Relaxed structures from a DFT study of interstitial F at the Si core of the basal 90° Shockley partial in SiC (P63mc)

They can include metastable forms and reference structures, such as a clean host or a free molecule. Learned potentials proposed many of the starting structures, and made any amorphous part.

The defect in the dipole's cell (C448FSi448, charge +3), relaxed in r2SCAN:
897
Lattice="19.5527 -20.1928 -1.5565 17.7566 20.1928 1.5522 0 0 12.3107" pbc="T T T"
Si 8.975 -2.386 -0.184
C 8.89 -5.505 -0.064
C 17.591 -17.963 -0.012
Si 19.388 -17.338 -0.008
C 19.461 -15.447 -0.011
Si 15.951 -14.786 -0.014
Si 21.252 -14.822 -0.011
C 15.972 -12.902 -0.013
C 21.286 -12.921 -0.013
Si 14.21 -12.269 -0.013
Si 19.517 -12.286 -0.011
Si 24.856 -12.313 -0.019
C 14.204 -10.401 -0.014
C 19.521 -10.395 -0.01
C 24.866 -10.398 -0.013
Si 12.429 -9.788 -0.016
Si 17.744 -9.764 -0.01
Si 23.084 -9.761 -0.011
Si 28.434 -9.765 -0.015
C 12.411 -7.918 -0.02
C 17.719 -7.873 -0.009
C 23.074 -7.847 -0.007
C 28.442 -7.829 -0.009
Si 8.883 -7.351 -0.037
Si 14.17 -7.282 -0.012
Si 19.487 -7.244 -0.007
Si 24.854 -7.213 -0.006
Si 30.235 -7.208 -0.015
C 14.129 -5.407 -0.007
C 19.434 -5.352 -0.003
C 24.824 -5.293 0.001
C 30.258 -5.275 -0.018
Si 10.644 -4.887 -0.019
Si 5.411 -4.812 -0.022
Si 15.871 -4.749 -0.003
Si 21.194 -4.715 -0.003
Si 32.088 -4.696 -0.011
Si 26.612 -4.65 0.024
C 10.654 -3.056 -0.008
C 5.493 -2.927 -0.019
C 15.772 -2.858 0.005
C 21.083 -2.813 -0.001
C 32.168 -2.784 -0.016
Si 13.985 -2.254 0.006
Si 3.795 -2.238 0.01
Si 19.255 -2.203 0.002
Si 24.652 -2.164 0.03
Si 30.392 -2.119 -0.023
C 13.784 -0.367 0.031
C 19.054 -0.315 0.007
C 24.315 -0.262 0.028
C 36.02 -0.302 -0.004
C 30.746 -0.216 -0.018
C 26.548 -2.707 0.072
C 4.059 -0.346 0.07
Si 5.938 0.243 0.123
Si 11.989 0.229 0.073
Si 27.317 0.561 0.112
Si 9.406 0.204 1.202
C 8.074 -3.029 1.363
C 8.97 2.096 1.414
C 20.24 -17.98 1.534
C 22.124 -15.466 1.529
C 16.808 -15.432 1.524
Si 23.926 -14.852 1.522
Si 18.593 -14.805 1.526
C 13.326 -12.882 1.525
C 18.624 -12.912 1.526
C 23.956 -12.939 1.522
Si 16.861 -12.278 1.526
Si 22.182 -12.297 1.526
C 11.548 -10.413 1.523
C 16.86 -10.398 1.527
C 22.191 -10.395 1.528
C 27.541 -10.408 1.523
Si 9.773 -9.805 1.52
Si 15.085 -9.774 1.526
Si 20.409 -9.764 1.529
Si 25.761 -9.761 1.526
C 9.764 -7.944 1.509
C 15.062 -7.894 1.526
C 20.389 -7.863 1.532
C 25.761 -7.833 1.532
Si 11.529 -7.324 1.525
Si 16.822 -7.257 1.53
Si 22.163 -7.235 1.533
Si 27.548 -7.199 1.535
C 6.258 -5.457 1.515
C 11.509 -5.465 1.529
C 16.77 -5.372 1.535
C 22.114 -5.335 1.537
C 27.552 -5.266 1.545
Si 8.031 -4.876 1.457
Si 13.24 -4.787 1.531
Si 18.521 -4.73 1.536
Si 23.883 -4.697 1.54
Si 29.375 -4.653 1.532
C 2.892 -2.872 1.541
C 13.167 -2.897 1.544
C 18.41 -2.834 1.541
C 23.77 -2.791 1.546
C 29.426 -2.722 1.53
Si 6.376 -2.358 1.526
Si 11.395 -2.311 1.527
Si 16.603 -2.218 1.546
Si 21.924 -2.191 1.544
Si 33.13 -2.182 1.532
C 21.685 -0.298 1.55
C 33.399 -0.286 1.531
Si 35.199 0.339 1.538
Si 29.954 0.455 1.503
C 19.722 2.221 1.548
C 30.082 2.31 1.545
Si 5.189 2.797 1.544
Si 10.753 2.758 1.516
Si 16.146 2.824 1.549
Si 31.883 2.914 1.54
C 5.253 4.698 1.536
C 10.689 4.661 1.532
C 16.066 4.714 1.545
C 21.394 4.752 1.547
C 31.924 4.786 1.537
Si 7.061 5.307 1.509
Si 12.468 5.317 1.541
Si 17.831 5.359 1.545
Si 28.43 5.46 1.54
C 7.08 7.23 1.527
C 12.444 7.229 1.541
C 17.797 7.252 1.544
C 23.119 7.279 1.544
C 28.425 7.315 1.536
Si 10.655 7.853 1.538
Si 16.01 7.872 1.544
Si 21.338 7.892 1.544
Si 26.651 7.92 1.541
C 10.659 9.775 1.542
C 16.007 9.767 1.544
C 21.33 9.765 1.542
C 26.644 9.773 1.535
Si 14.23 10.402 1.544
Si 19.557 10.398 1.543
Si 24.867 10.386 1.538
C 24.867 12.249 1.534
C 14.252 12.312 1.547
C 19.573 12.287 1.544
Si 16.043 12.928 1.546
Si 21.349 12.9 1.541
C 16.098 14.825 1.549
C 21.391 14.78 1.542
Si 17.898 15.449 1.549
Si 27.601 -2.131 1.578
C 11.156 -0.421 1.594
C 1.351 -0.317 1.551
C 16.39 -0.332 1.563
C 27.926 -0.225 1.634
Si 3.162 0.303 1.568
Si 14.564 0.286 1.587
Si 19.868 0.33 1.55
Si 24.866 0.537 1.554
C 3.359 2.194 1.551
C 14.38 2.178 1.553
C 24.941 2.339 1.555
Si 21.452 2.879 1.551
Si 26.69 2.978 1.596
C 26.668 4.82 1.554
Si 23.138 5.409 1.55
C 18.009 17.346 1.555
Si 16.266 17.993 1.553
C 6.749 -0.523 1.758
C 8.28 -0.527 2.472
Si 8.81 -2.357 2.906
Si 8.883 -7.338 3.044
C 8.879 -5.481 3.019
Si 10.618 -4.831 3.05
C 30.771 -0.244 2.995
Si 32.562 0.37 3.045
Si 7.946 2.719 2.972
C 7.957 4.643 3.027
C 17.577 -17.964 3.062
Si 19.378 -17.339 3.067
C 19.455 -15.448 3.066
Si 15.956 -14.779 3.065
Si 21.248 -14.822 3.065
C 15.977 -12.898 3.065
C 21.284 -12.921 3.065
Si 14.212 -12.272 3.066
Si 19.514 -12.288 3.066
Si 24.858 -12.315 3.059
C 14.206 -10.405 3.065
C 19.52 -10.396 3.068
C 24.867 -10.4 3.065
Si 12.432 -9.793 3.062
Si 17.742 -9.767 3.067
Si 23.085 -9.762 3.067
Si 28.434 -9.765 3.065
C 12.417 -7.928 3.058
C 17.718 -7.875 3.069
C 23.074 -7.848 3.071
C 28.442 -7.83 3.074
Si 14.172 -7.283 3.063
Si 19.485 -7.246 3.071
Si 24.855 -7.213 3.072
Si 30.234 -7.208 3.074
C 14.132 -5.408 3.066
C 19.431 -5.354 3.075
C 24.826 -5.294 3.075
C 30.257 -5.278 3.08
Si 5.412 -4.818 3.064
Si 15.87 -4.747 3.074
Si 21.192 -4.718 3.077
Si 32.088 -4.698 3.073
Si 26.613 -4.642 3.077
C 5.499 -2.941 3.072
C 10.576 -2.937 3.057
C 15.769 -2.854 3.082
C 21.075 -2.819 3.081
C 32.17 -2.794 3.075
C 26.555 -2.697 3.075
Si 3.791 -2.248 3.08
Si 13.976 -2.248 3.088
Si 19.252 -2.204 3.082
Si 24.663 -2.164 3.066
Si 30.398 -2.121 3.068
C 3.978 -0.35 3.109
C 13.698 -0.366 3.143
C 19.041 -0.317 3.083
C 24.363 -0.27 3.07
C 36.017 -0.303 3.082
Si 5.772 0.24 3.146
Si 0.522 0.322 3.097
Si 17.234 0.313 3.092
Si 22.481 0.366 3.087
C 6.073 2.131 3.067
C 11.662 2.12 3.088
C 17.067 2.205 3.086
C 22.354 2.247 3.087
C 32.708 2.257 3.071
C 27.534 2.377 3.137
Si 2.499 2.831 3.093
Si 13.449 2.784 3.092
Si 18.813 2.848 3.085
Si 24.066 2.934 3.127
Si 34.498 2.876 3.075
Si 29.284 3.015 3.094
C 13.377 4.683 3.082
C 18.738 4.732 3.083
C 24.035 4.79 3.092
C 29.301 4.852 3.076
Si 9.761 5.279 3.066
Si 15.153 5.338 3.084
Si 20.491 5.381 3.085
Si 25.784 5.444 3.096
Si 31.077 5.445 3.079
C 9.76 7.21 3.076
C 15.122 7.241 3.083
C 20.462 7.263 3.082
C 25.772 7.302 3.081
Si 7.98 7.86 3.07
Si 13.332 7.861 3.082
Si 18.679 7.882 3.082
Si 23.993 7.907 3.081
Si 29.312 7.923 3.078
C 13.332 9.77 3.083
C 18.672 9.766 3.082
C 23.985 9.767 3.077
Si 11.554 10.418 3.082
Si 16.898 10.4 3.083
Si 22.211 10.392 3.08
C 11.568 12.348 3.085
C 16.92 12.299 3.084
C 22.218 12.269 3.079
Si 13.369 12.949 3.085
Si 18.702 12.918 3.084
Si 23.991 12.87 3.072
C 18.756 14.808 3.086
C 13.412 14.855 3.086
Si 20.543 15.427 3.084
Si 15.229 15.463 3.087
C 15.333 17.365 3.089
Si 18.919 17.979 3.095
Si 11.818 0.22 3.189
Si 27.848 0.577 3.442
Si 8.343 0.213 4.294
C 8.06 -3.008 4.496
Si 29.959 0.536 4.475
C 8.799 2.082 4.503
C 20.237 -17.978 4.604
C 22.123 -15.464 4.602
C 16.807 -15.434 4.603
Si 23.925 -14.85 4.596
Si 18.592 -14.807 4.605
C 13.323 -12.891 4.604
C 18.624 -12.913 4.605
C 23.955 -12.938 4.597
Si 16.86 -12.279 4.605
Si 22.182 -12.297 4.603
C 11.549 -10.412 4.601
C 16.859 -10.398 4.606
C 22.191 -10.395 4.606
C 27.54 -10.409 4.6
Si 9.773 -9.806 4.595
Si 15.085 -9.773 4.604
Si 20.409 -9.764 4.606
Si 25.761 -9.761 4.604
C 9.765 -7.947 4.582
C 15.061 -7.892 4.604
C 20.391 -7.862 4.609
C 25.76 -7.832 4.61
Si 11.528 -7.321 4.588
Si 16.821 -7.257 4.608
Si 22.166 -7.232 4.611
Si 27.543 -7.191 4.613
C 6.259 -5.463 4.596
C 11.507 -5.459 4.582
C 16.769 -5.372 4.612
C 22.12 -5.329 4.615
C 27.531 -5.246 4.624
Si 8.022 -4.867 4.556
Si 13.246 -4.798 4.605
Si 18.52 -4.73 4.615
Si 23.894 -4.687 4.617
Si 29.336 -4.615 4.61
C 2.895 -2.866 4.621
C 13.182 -2.919 4.616
C 18.407 -2.835 4.62
C 23.799 -2.777 4.617
C 29.328 -2.626 4.604
Si 11.415 -2.364 4.628
Si 6.38 -2.299 4.609
Si 16.604 -2.218 4.622
Si 21.934 -2.187 4.617
Si 33.128 -2.178 4.606
C 1.371 -0.318 4.641
C 16.401 -0.332 4.629
C 21.675 -0.301 4.609
C 33.345 -0.282 4.596
Si 14.588 0.288 4.644
Si 19.865 0.33 4.618
Si 35.168 0.34 4.611
Si 25.09 0.391 4.639
C 3.375 2.188 4.634
C 14.396 2.181 4.626
C 19.715 2.22 4.622
C 24.956 2.282 4.64
C 30.137 2.381 4.612
Si 10.683 2.685 4.6
Si 5.21 2.782 4.628
Si 16.153 2.827 4.625
Si 21.447 2.874 4.627
Si 31.897 2.94 4.614
C 10.656 4.621 4.611
C 5.26 4.688 4.615
C 16.07 4.716 4.622
C 21.391 4.752 4.621
C 26.663 4.831 4.639
C 31.939 4.805 4.614
Si 7.068 5.293 4.588
Si 12.451 5.296 4.618
Si 17.833 5.361 4.622
Si 23.133 5.421 4.624
Si 28.427 5.456 4.626
C 7.082 7.223 4.605
C 12.436 7.218 4.619
C 17.799 7.253 4.621
C 23.116 7.288 4.618
C 28.426 7.314 4.619
Si 10.653 7.853 4.615
Si 16.011 7.873 4.621
Si 21.336 7.895 4.62
Si 26.652 7.919 4.619
C 10.658 9.775 4.619
C 16.007 9.767 4.621
C 21.328 9.767 4.619
C 26.643 9.772 4.611
Si 14.23 10.405 4.621
Si 19.556 10.398 4.621
Si 24.868 10.388 4.615
C 14.252 12.314 4.623
C 19.572 12.287 4.622
C 24.868 12.254 4.61
Si 16.043 12.93 4.623
Si 21.348 12.899 4.619
C 16.097 14.826 4.626
C 21.391 14.778 4.621
Si 17.898 15.45 4.626
C 18.008 17.349 4.632
Si 16.263 17.993 4.631
Si 27.378 -2.083 4.665
C 6.597 -0.403 4.688
Si 3.192 0.298 4.667
Si 26.663 2.984 4.666
C 11.026 -0.534 4.838
C 26.865 -0.238 4.778
C 9.485 -0.555 5.514
Si 8.975 -2.386 5.971
C 17.59 -17.964 6.135
Si 19.386 -17.339 6.142
C 19.46 -15.448 6.143
Si 15.949 -14.789 6.141
Si 21.252 -14.823 6.143
C 15.971 -12.904 6.143
C 21.286 -12.921 6.142
Si 14.209 -12.272 6.141
Si 19.517 -12.287 6.143
Si 24.856 -12.313 6.136
C 14.204 -10.403 6.142
C 19.521 -10.396 6.144
C 24.866 -10.399 6.143
Si 12.43 -9.788 6.139
Si 17.743 -9.765 6.144
Si 23.084 -9.761 6.145
Si 28.434 -9.766 6.14
C 12.411 -7.918 6.136
C 17.719 -7.873 6.146
C 23.074 -7.847 6.149
C 28.442 -7.832 6.146
Si 8.883 -7.352 6.119
Si 14.17 -7.282 6.143
Si 19.486 -7.244 6.148
Si 30.235 -7.211 6.138
C 8.89 -5.505 6.092
C 14.129 -5.406 6.148
C 30.259 -5.285 6.134
Si 10.644 -4.887 6.136
Si 5.411 -4.812 6.133
Si 32.084 -4.694 6.143
C 10.654 -3.057 6.148
C 5.494 -2.927 6.136
C 32.161 -2.782 6.137
Si 30.379 -2.117 6.124
C 24.225 -0.266 6.13
C 36.017 -0.304 6.14
C 30.635 -0.219 6.079
Si 32.508 0.376 6.117
C 11.689 2.122 6.144
C 32.702 2.256 6.148
Si 7.957 2.723 6.091
C 7.961 4.646 6.126
Si 9.761 5.282 6.146
Si 7.98 7.86 6.147
Si 24.855 -7.21 6.15
C 19.432 -5.353 6.152
C 24.826 -5.291 6.158
Si 15.871 -4.749 6.152
Si 21.193 -4.715 6.153
Si 26.613 -4.636 6.182
C 15.773 -2.857 6.162
C 21.078 -2.815 6.155
C 26.557 -2.69 6.236
Si 13.985 -2.254 6.162
Si 3.796 -2.238 6.166
Si 19.253 -2.202 6.158
Si 24.633 -2.132 6.18
C 13.785 -0.366 6.187
C 4.061 -0.346 6.226
C 19.044 -0.315 6.164
Si 11.989 0.229 6.229
Si 0.512 0.323 6.162
Si 17.227 0.312 6.173
Si 22.469 0.354 6.151
C 6.104 2.14 6.184
C 17.063 2.204 6.166
C 22.339 2.246 6.157
C 27.512 2.352 6.211
Si 2.495 2.834 6.165
Si 13.462 2.796 6.156
Si 18.812 2.846 6.164
Si 24.047 2.946 6.156
Si 34.495 2.872 6.153
Si 29.272 2.954 6.164
C 13.382 4.689 6.157
C 18.738 4.73 6.161
C 24.025 4.805 6.155
C 29.293 4.816 6.162
Si 15.156 5.341 6.159
Si 20.492 5.38 6.161
Si 31.068 5.43 6.155
Si 25.775 5.455 6.168
C 9.761 7.212 6.153
C 15.124 7.242 6.159
C 20.463 7.263 6.159
C 25.769 7.311 6.16
Si 13.333 7.86 6.157
Si 18.679 7.882 6.16
Si 23.991 7.909 6.159
Si 29.313 7.924 6.156
C 13.334 9.768 6.158
C 18.672 9.766 6.16
C 23.983 9.77 6.154
Si 11.556 10.413 6.158
Si 16.898 10.4 6.16
Si 22.21 10.393 6.157
C 11.574 12.337 6.162
C 16.919 12.299 6.162
C 22.218 12.269 6.157
Si 13.371 12.947 6.163
Si 18.702 12.919 6.161
Si 23.992 12.867 6.152
C 18.756 14.809 6.163
C 13.416 14.852 6.165
Si 20.544 15.43 6.163
Si 15.229 15.465 6.165
C 15.332 17.367 6.167
Si 18.921 17.979 6.174
Si 5.939 0.243 6.279
Si 27.168 0.541 6.485
Si 9.407 0.204 7.358
C 8.074 -3.029 7.518
Si 8.031 -4.876 7.612
C 33.384 -0.286 7.634
Si 25.047 0.549 7.577
C 8.97 2.096 7.569
C 20.24 -17.979 7.686
C 22.125 -15.465 7.684
C 16.815 -15.428 7.679
Si 23.926 -14.852 7.677
Si 18.597 -14.803 7.68
C 13.323 -12.888 7.68
C 18.626 -12.91 7.681
C 23.956 -12.939 7.677
Si 16.863 -12.276 7.679
Si 22.182 -12.297 7.681
C 11.549 -10.412 7.679
C 16.86 -10.397 7.681
C 22.191 -10.395 7.683
C 27.541 -10.408 7.678
Si 9.772 -9.804 7.676
Si 15.085 -9.774 7.681
Si 20.409 -9.764 7.684
Si 25.761 -9.761 7.682
C 9.764 -7.944 7.665
C 15.062 -7.894 7.681
C 20.39 -7.863 7.687
C 25.762 -7.833 7.687
Si 11.529 -7.323 7.68
Si 16.822 -7.257 7.685
Si 22.164 -7.233 7.688
Si 27.549 -7.199 7.689
C 6.258 -5.457 7.67
C 11.509 -5.465 7.685
C 16.771 -5.372 7.69
C 22.115 -5.333 7.692
C 27.557 -5.269 7.698
Si 13.24 -4.787 7.686
Si 18.522 -4.729 7.692
Si 23.884 -4.688 7.693
Si 29.387 -4.664 7.688
C 2.892 -2.871 7.696
C 13.168 -2.897 7.7
C 18.411 -2.833 7.699
C 23.765 -2.787 7.698
C 29.456 -2.752 7.689
Si 6.376 -2.358 7.681
Si 11.395 -2.311 7.683
Si 16.604 -2.217 7.703
Si 21.923 -2.182 7.697
Si 33.128 -2.182 7.676
Si 27.655 -2.132 7.737
C 11.156 -0.421 7.75
C 1.349 -0.317 7.703
C 16.393 -0.331 7.723
C 21.672 -0.296 7.695
Si 3.161 0.303 7.721
Si 14.565 0.286 7.744
Si 19.873 0.33 7.702
Si 35.189 0.339 7.669
Si 29.948 0.41 7.678
C 3.359 2.194 7.705
C 14.381 2.179 7.709
C 19.717 2.221 7.701
C 30.092 2.287 7.697
C 24.903 2.395 7.704
Si 5.189 2.797 7.699
Si 10.753 2.758 7.672
Si 16.147 2.824 7.705
Si 21.45 2.874 7.697
Si 31.878 2.904 7.688
Si 26.645 3.02 7.719
C 5.252 4.698 7.691
C 10.689 4.661 7.687
C 16.067 4.714 7.7
C 21.392 4.752 7.7
C 31.924 4.78 7.694
C 26.662 4.854 7.716
Si 7.06 5.307 7.664
Si 12.469 5.317 7.696
Si 17.832 5.359 7.7
Si 23.136 5.415 7.701
Si 28.428 5.461 7.696
C 7.08 7.23 7.683
C 12.445 7.228 7.697
C 17.798 7.252 7.699
C 23.117 7.285 7.699
C 28.427 7.317 7.695
Si 10.656 7.853 7.694
Si 16.011 7.872 7.699
Si 21.337 7.893 7.698
Si 26.651 7.921 7.697
C 10.659 9.775 7.697
C 16.007 9.767 7.699
C 21.328 9.766 7.697
C 26.644 9.775 7.69
Si 14.23 10.402 7.699
Si 19.557 10.399 7.698
Si 24.866 10.386 7.693
C 24.866 12.249 7.689
C 14.251 12.312 7.701
C 19.573 12.288 7.699
Si 16.043 12.929 7.701
Si 21.348 12.9 7.697
C 16.097 14.825 7.703
C 21.391 14.78 7.698
Si 17.897 15.449 7.703
C 18.007 17.346 7.709
Si 16.263 17.992 7.704
C 28.163 -0.254 7.841
C 6.749 -0.523 7.913
C 8.279 -0.527 8.627
Si 8.809 -2.357 9.061
Si 7.945 2.719 9.127
C 17.588 -17.96 9.219
Si 19.386 -17.336 9.223
C 19.459 -15.445 9.221
Si 15.97 -14.767 9.219
Si 21.251 -14.821 9.221
C 15.98 -12.892 9.22
C 21.285 -12.919 9.22
Si 14.212 -12.272 9.219
Si 19.516 -12.286 9.221
Si 24.858 -12.315 9.214
C 14.206 -10.405 9.22
C 19.521 -10.395 9.223
C 24.867 -10.4 9.22
Si 12.432 -9.792 9.217
Si 17.743 -9.765 9.222
Si 23.085 -9.761 9.223
Si 28.434 -9.765 9.22
C 12.417 -7.928 9.214
C 17.719 -7.874 9.224
C 23.075 -7.847 9.226
C 28.443 -7.83 9.229
Si 8.882 -7.338 9.199
Si 14.172 -7.283 9.218
Si 19.487 -7.244 9.226
Si 24.855 -7.211 9.226
Si 30.236 -7.211 9.231
C 8.879 -5.481 9.175
C 14.132 -5.407 9.221
C 19.433 -5.352 9.231
C 24.827 -5.292 9.228
C 30.263 -5.283 9.241
Si 5.412 -4.817 9.219
Si 10.618 -4.831 9.205
Si 15.87 -4.747 9.229
Si 21.194 -4.714 9.232
Si 32.094 -4.702 9.229
Si 26.615 -4.644 9.222
C 5.499 -2.941 9.228
C 10.576 -2.937 9.213
C 15.769 -2.854 9.238
C 21.08 -2.814 9.239
C 32.186 -2.798 9.234
C 26.557 -2.7 9.209
Si 3.79 -2.248 9.235
Si 13.976 -2.248 9.244
Si 19.256 -2.203 9.24
Si 24.661 -2.132 9.202
Si 30.424 -2.121 9.228
C 19.055 -0.315 9.245
C 36.009 -0.301 9.226
C 24.358 -0.239 9.164
C 30.862 -0.232 9.162
Si 0.519 0.323 9.246
Si 22.517 0.368 9.202
Si 32.636 0.368 9.173
C 6.073 2.131 9.222
C 11.663 2.12 9.243
C 17.069 2.205 9.243
C 22.342 2.25 9.239
C 32.733 2.262 9.221
Si 2.499 2.832 9.247
Si 13.45 2.784 9.248
Si 18.816 2.848 9.239
Si 24.044 2.949 9.244
Si 34.515 2.881 9.225
Si 29.296 2.978 9.222
C 7.957 4.643 9.182
C 13.377 4.683 9.238
C 18.74 4.731 9.239
C 29.296 4.824 9.235
Si 9.76 5.279 9.221
Si 15.154 5.337 9.24
Si 20.493 5.38 9.238
Si 31.075 5.438 9.23
Si 25.773 5.458 9.248
C 9.76 7.21 9.231
C 15.122 7.241 9.238
C 20.463 7.263 9.238
C 25.768 7.313 9.24
Si 7.98 7.86 9.225
Si 13.332 7.861 9.238
Si 18.68 7.882 9.238
Si 23.99 7.91 9.238
Si 29.312 7.924 9.232
C 13.332 9.77 9.239
C 18.672 9.766 9.237
C 23.983 9.77 9.233
Si 11.554 10.417 9.237
Si 16.898 10.4 9.238
Si 22.209 10.394 9.235
C 11.569 12.347 9.241
C 16.919 12.299 9.239
C 22.218 12.27 9.235
Si 13.369 12.949 9.239
Si 18.701 12.919 9.239
Si 23.991 12.87 9.228
C 18.755 14.808 9.241
C 13.412 14.854 9.24
Si 20.543 15.428 9.239
Si 15.228 15.464 9.241
C 15.332 17.365 9.242
Si 18.918 17.979 9.248
C 13.698 -0.366 9.299
C 3.976 -0.35 9.264
Si 5.771 0.24 9.301
Si 11.818 0.22 9.345
Si 17.241 0.313 9.252
Si 27.498 0.547 9.343
C 27.513 2.359 9.269
C 24.025 4.806 9.251
Si 8.342 0.213 10.449
F 28.827 0.239 10.511
C 9.765 -7.947 10.738
Si 11.528 -7.321 10.744
C 11.507 -5.459 10.738
Si 8.022 -4.867 10.711
C 8.059 -3.007 10.651
Si 30.411 0.589 10.708
C 8.798 2.082 10.659
Si 7.068 5.293 10.744
C 20.239 -17.977 10.762
C 22.124 -15.463 10.759
C 16.813 -15.428 10.759
Si 18.598 -14.803 10.762
Si 23.926 -14.85 10.752
C 13.322 -12.888 10.759
C 18.626 -12.91 10.761
C 23.956 -12.938 10.753
Si 16.863 -12.275 10.761
Si 22.182 -12.297 10.758
C 11.549 -10.413 10.756
C 16.86 -10.396 10.762
C 22.191 -10.395 10.761
C 27.54 -10.409 10.755
Si 9.773 -9.806 10.751
Si 15.085 -9.772 10.759
Si 20.41 -9.762 10.762
Si 25.761 -9.76 10.759
C 15.061 -7.891 10.759
C 20.392 -7.86 10.765
C 25.76 -7.831 10.765
Si 16.822 -7.257 10.763
Si 22.167 -7.23 10.765
Si 27.545 -7.191 10.766
C 6.259 -5.463 10.752
C 16.77 -5.372 10.767
C 22.124 -5.325 10.769
C 27.533 -5.244 10.775
Si 13.246 -4.798 10.76
Si 18.521 -4.729 10.77
Si 23.898 -4.682 10.768
Si 29.341 -4.612 10.765
C 2.894 -2.866 10.776
C 13.182 -2.919 10.771
C 18.409 -2.835 10.776
C 23.811 -2.762 10.77
C 29.329 -2.612 10.763
Si 11.414 -2.364 10.783
Si 6.379 -2.299 10.764
Si 16.605 -2.219 10.778
Si 21.945 -2.185 10.772
Si 33.14 -2.181 10.764
Si 27.35 -2.114 10.8
C 6.596 -0.403 10.843
C 1.365 -0.317 10.795
C 16.404 -0.332 10.786
C 21.727 -0.294 10.766
C 26.718 -0.265 10.849
C 33.376 -0.276 10.761
Si 3.189 0.298 10.822
Si 14.59 0.288 10.8
Si 19.884 0.334 10.777
Si 35.191 0.344 10.771
Si 25.011 0.407 10.757
C 3.373 2.189 10.789
C 14.397 2.181 10.781
C 19.719 2.221 10.781
C 24.938 2.291 10.779
C 30.189 2.391 10.765
Si 10.683 2.685 10.755
Si 5.209 2.782 10.783
Si 16.155 2.827 10.78
Si 21.449 2.875 10.775
Si 26.645 2.993 10.79
Si 31.95 2.975 10.764
C 10.656 4.621 10.767
C 5.26 4.688 10.771
C 16.071 4.716 10.778
C 21.392 4.751 10.78
C 26.659 4.831 10.786
C 31.954 4.823 10.77
Si 12.451 5.296 10.773
Si 17.834 5.36 10.777
Si 23.133 5.422 10.781
Si 28.425 5.453 10.773
C 7.082 7.223 10.76
C 12.437 7.218 10.774
C 17.799 7.253 10.777
C 23.115 7.288 10.779
C 28.425 7.311 10.772
Si 10.654 7.854 10.771
Si 16.012 7.872 10.776
Si 21.336 7.895 10.777
Si 26.651 7.92 10.775
C 10.659 9.775 10.775
C 16.007 9.767 10.776
C 21.328 9.767 10.775
C 26.643 9.772 10.768
Si 14.23 10.404 10.776
Si 19.556 10.399 10.776
Si 24.868 10.388 10.77
C 14.252 12.314 10.778
C 19.572 12.287 10.777
C 24.868 12.254 10.766
Si 16.043 12.929 10.778
Si 21.348 12.899 10.775
C 16.097 14.826 10.78
C 21.39 14.779 10.776
Si 17.897 15.45 10.781
C 18.007 17.35 10.787
Si 16.263 17.993 10.783
C 11.025 -0.534 10.993
C 9.484 -0.555 11.669
Si 7.957 2.723 12.246
Si 0.515 0.324 12.323
Si 17.23 0.313 12.327
Si 22.463 0.375 12.329
Si 32.604 0.378 12.326
C 6.103 2.14 12.339
C 11.689 2.122 12.299
C 17.066 2.204 12.323
C 22.347 2.252 12.322
C 27.525 2.349 12.324
C 32.722 2.266 12.312
Si 2.496 2.835 12.322
Si 13.462 2.796 12.311
Si 18.814 2.846 12.32
Si 24.058 2.941 12.299
Si 34.514 2.881 12.314
Si 29.303 2.971 12.312
C 7.96 4.646 12.281
C 13.382 4.689 12.313
C 18.739 4.73 12.318
C 24.032 4.793 12.319
C 29.296 4.819 12.309
Si 9.761 5.282 12.301
Si 15.156 5.341 12.314
Si 20.492 5.379 12.317
Si 25.78 5.446 12.325
Si 31.075 5.438 12.31
C 9.761 7.212 12.308
C 15.124 7.242 12.314
C 20.463 7.262 12.316
C 25.771 7.303 12.316
Si 7.98 7.86 12.302
Si 13.333 7.86 12.312
Si 18.679 7.882 12.316
Si 23.992 7.907 12.316
Si 29.311 7.924 12.31
C 13.334 9.768 12.314
C 18.672 9.766 12.315
C 23.985 9.768 12.311
Si 11.556 10.413 12.315
Si 16.898 10.4 12.316
Si 22.21 10.392 12.313
C 11.574 12.338 12.32
C 16.919 12.299 12.317
C 22.218 12.269 12.312
Si 13.372 12.946 12.319
Si 18.702 12.919 12.316
Si 23.992 12.867 12.307
C 18.756 14.809 12.319
C 13.419 14.85 12.322
Si 20.543 15.43 12.318
Si 15.232 15.463 12.321
C 15.339 17.367 12.324
Si 18.92 17.98 12.329
